DFT results

At the LDA level, the Sb_Mo defect in ordered Mo0.5W0.5S2 in P-6m2, no. 187 (-1% (0001) epitaxial strain, dopant fraction 1/4) (remark: doubtful) shows a net spin moment of the cell of 0.013 μB and a largest spin moment on one atom of 0.004 μB.
At the PBE level, the neutral V_As defect (site 2 of 5) in Al4In2NAs5 in P3m1, no. 156 (supercell of 36 atoms) (remark: doubtful) shows a net spin moment of the cell of 0.124 μB and a largest spin moment on one atom of 0.034 μB.
At the r2SCAN+D3(BJ) level, the In_Sn defect in SnZrSe4 in P-3m1, no. 164 (1 of 4 replaced) (remark: doubtful: the moment doesn't fit the electron count, so bands are partly filled on this k-mesh) shows a net spin moment of the cell of 0.846 μB and a largest spin moment on one atom of 0.095 μB.
At the PBE level, the neutral V_Zn defect in ZnMnNa2Sb2 in P-4m2, no. 115 (supercell of 24 atoms) shows a net spin moment of the cell of 0.001 μB and a largest spin moment on one atom of 3.699 μB.
At the r2SCAN level, a neutral Te-on-Cu antisite in Na2Cu2TeO6 in C2/m (33-atom cell) (remark: doubtful: the moment doesn't fit the electron count, so bands are partly filled on this k-mesh) shows a net spin moment of the cell of 0.569 μB and a largest spin moment on one atom of 0.591 μB.
At the PBEsol level, the Sb_S defect in pyrite-type CdS2 (1 of 16 replaced) (remark: doubtful) shows a net spin moment of the cell of 0.369 μB and a largest spin moment on one atom of 0.060 μB.
According to HSE03, the neutral V_Si defect in β-Si3N4 (supercell of 28 atoms) (remark: doubtful) has a net spin moment of the cell of 2.001 μB.
According to LAK, a neutral In vacancy (site 2 of 3) in InAlAs2 in P1 (24-atom cell) (remark: doubtful: the moment doesn't fit the electron count, so bands are partly filled on this k-mesh) has a net spin moment of the cell of 0.855 μB and a largest spin moment on one atom of 0.223 μB.
At the LDA (VWN) level, As substituting for Se (next to 3 Sb) in a sheet of GeSb2Se4 (under +2.4% of biaxial strain in its plane, 25% As) (remark: doubtful) shows a net spin moment of the cell of 0.000 μB and a largest spin moment on one atom of 0.000 μB.
At the PBEsol level, the Sb_Si defect in Zn2SiO4-II (1 of 4 replaced) (remark: doubtful) shows a net spin moment of the cell of 0.409 μB and a largest spin moment on one atom of 0.065 μB.
At the PBE level, the Si_N defect (site 1 of 6) in AlIn5N6 in P3m1, no. 156 (1 of 18 replaced) (remark: doubtful: the moment doesn't fit the electron count, so bands are partly filled on this k-mesh) shows a net spin moment of the cell of 0.625 μB and a largest spin moment on one atom of 0.109 μB.
According to PBEsol, the In_Ti defect (site 2 of 2) in hexagonal TiBaO3 in P63/mmc, no. 194 (1 of 6 replaced) (remark: doubtful) has a net spin moment of the cell of 0.000 μB and a largest spin moment on one atom of 0.000 μB.
According to r2SCAN, the W_Nb defect in NbTaLi2O6 in R3, no. 146 (1 of 4 replaced) (remark: doubtful) has a net spin moment of the cell of 0.333 μB and a largest spin moment on one atom of 0.118 μB.
At the PBE+D3(BJ) level, the neutral V_Li defect in LiOH in P4/nmm, no. 129 (supercell of 48 atoms) shows a net spin moment of the cell of 0.999 μB and a largest spin moment on one atom of 0.056 μB.
According to PBE, the N_O defect (site 3 of 3) in SiO2 in Ima2, no. 46 (doped with 12.5% nitrogen) has a net spin moment of the cell of 1 μB and a largest spin moment on one atom of 0.533 μB.
According to PBEsol, the neutral V_Y defect in Y2La4O9 in P-1, no. 2 (supercell of 30 atoms) (remark: doubtful) has a net spin moment of the cell of 2.999 μB and a largest spin moment on one atom of 0.455 μB.